Computed values

With r2SCAN+D3(BJ), we obtain for Ag2HfBr6 in P-31m (remark: doubtful) a hole eff. mass (directional harmonic avg.) of 1.365 m_e.
Calculations on PbCs2SeSO8 in No. 160 with TM yield a hole eff. mass (directional harmonic avg.) of 3.213 m_e.
With r2SCAN, we obtain for AuSrSi2P3 in No. 11 a hole eff. mass (directional harmonic avg.) of 0.386 m_e and a largest normal-mode wavenumber at the simulation cell's Brillouin-zone center of 511.8 cm⁻¹.
With LDA, we obtain for MgP2O6 in No. 12 a hole eff. mass (directional harmonic avg.) of 2.061 m_e.
Calculations on barium cadmium platinum oxide (BaCdPt2O6) in No. 38 with PBEsol (remark: doubtful) yield a hole eff. mass (directional harmonic avg.) of 2.120 m_e.
Calculations on HgSiF6 in No. 148 with SCAN+rVV10 yield a hole eff. mass (directional harmonic avg.) of 2.630 m_e.
With rVV10, we obtain for Mg2Be3S2Se3 in R3m a hole eff. mass (directional harmonic avg.) of 0.634 m_e.
Calculations on Zn2SiO4 in No. 164 with vdW-DF-cx yield a hole eff. mass (directional harmonic avg.) of 1.312 m_e.
Calculations on Y2ScInN4 in I4/mmm with PBEsol yield a hole eff. mass (directional harmonic avg.) of 0.282 m_e, a Voigt–Reuss–Hill shear modulus of 118.9 GPa, a polycrystalline Young's modulus (Hill) of 291.0 GPa, an elastic modulus C11 of 325.6 GPa and an elastic modulus C12 of 100.5 GPa.
With r2SCAN, we obtain for scandium gold telluride (ScAuTe2) in No. 166 a hole eff. mass (directional harmonic avg.) of 0.256 m_e.
With r2SCAN+D4, we obtain for Al2Se5 in I4/m a hole eff. mass (directional harmonic avg.) of 0.843 m_e.
With PBEsol, we obtain for CsKNa2Te2 in P4mm a hole eff. mass (directional harmonic avg.) of 0.917 m_e, a Voigt–Reuss–Hill shear modulus of 7.88 GPa, a polycrystalline Young's modulus (Hill) of 20.49 GPa, an elastic modulus C11 of 31.17 GPa and an elastic modulus C12 of 6.56 GPa.
Calculations on MnGe4S2Se3 in No. 160 with PBEsol (remark: not the ground state; doubtful: the gap is so narrow that the bands may be inverted) yield a hole eff. mass (directional harmonic avg.) of 0.266 m_e.
With GFN1-xTB (tight binding), we obtain for AlB4N5 in R3m a hole eff. mass (directional harmonic avg.) of 2.795 m_e.
Calculations on lead zinc sulfide (PbZnS2) in No. 31 with PBEsol yield a hole eff. mass (directional harmonic avg.) of 0.787 m_e.
With MVS, we obtain for ZnHg3STe3 in No. 160 a hole eff. mass (directional harmonic avg.) of 0.268 m_e.